Computed values

[DFT (r2SCAN)] KH2PO2 in C2/c, (001) surface, ending in H over O: direction-averaged surface stress (tensile positive) = 0.1 N/m
[DFT (r2SCAN)] Pt3Ba2O8(100) surface in C2/m, Ba termination above 3 O (remark: The ionisation energy lies outside the usual range, so it may be wrong): direction-averaged surface stress (tensile positive) = 0.2 N/m